DFT results

Within r2SCAN, a (101)-oriented surface of Mg4SnSb (space group P4/mmm, no. 123) (slab thickness = 15.7 Å) is found to have a near-Fermi-level density of states (DOS, window half-width ≈ 0.2 eV) of 0.415 states/eV per atom.
Within HSE06, ordered Cd0.8Mg0.2S0.6Te0.4 (space group Cm, no. 8) is found to have an average distance between Te and its 4 nearest neighbours of 2.793 Å.
Within mBJ, Bi2OS2 (space group Cmc21) is found to have a median energy of optical transitions of 4.428 eV.
Within PET-OMat-S (machine-learned potential), Ge substituting for Ga (next to 4 Sb) in Ga5PSb4 (space group I-4) (1 in 20) is found to have an energy of substitution of 0.7 eV.
A Sn substitutional on Sb (Sn_Sb) (site 2 of 2) in ordered ScAs0.25Sb0.75 (space group Cmmm, no. 65) (1 in every 12 substituted) was studied in HSE06, where its near-Fermi-level density of states (DOS, window half-width ≈ 0.4 eV) equals 0.148 states/eV per atom.
A (311)-oriented surface of Cu3Au-type Pt3Sn (slab thickness = 7.2 Å) was studied in PBEsol, where its WF equals 5.0 eV.
A (101)-oriented surface of silver mercury iodide (space group I-42m, no. 121) (slab thickness = 11.3 Å) was studied in LDA (remark: doubtful: it includes the strain energy of another functional's geometry), where its surface energy γ equals 0.2 J m⁻².
CaCu2O3 (space group Pmmn) was studied in r2SCAN, where its mean atomic volume equals 12 Å³ per atom.
V9Mo (space group C2/m, no. 12) was studied in PET-MAD-S 1.6 (machine-learned potential), where its mean atomic volume equals 14 Å³ per atom.
The (11-20) surface of LiN3 (space group R-3m) (6.5 Å film) was studied in sX-LDA, where its valence band maximum below the vacuum level equals 6.9 eV.
A (11-20)-oriented surface of Ti2Co3Al2 (space group R3m, no. 160) (slab thickness = 5.5 Å) was studied in r2SCAN (remark: doubtful: the cells may differ in a second way, such as a distortion that only some of them made, so their differences needn't come from the stated change), where its surface energy γ equals 1.5 J m⁻².
Within PBEsol+DMFT, PdAgF4 (space group P2_1/c, no. 14) is found to have a maximum PM-phase persistent d-shell moment of 1.604 Bohr magnetons and a max. d-shell μ_inst of 1.728 Bohr magnetons.